Simulation summary

According to hybrid DFT (HSE06), CdZn₃O₄ (R3m) (-1.6% biaxial strain in the (11-20) plane) has a lowest zone-center optical phonon frequency (negative if imaginary) of 43.86 cm⁻¹.

At the SevenNet-0 (machine-learned potential) level, LaZnAl (Imm2) (+1% biaxial strain in the (001) plane) shows a lowest zone-center optical phonon frequency (negative if imaginary) of 45.48 cm⁻¹.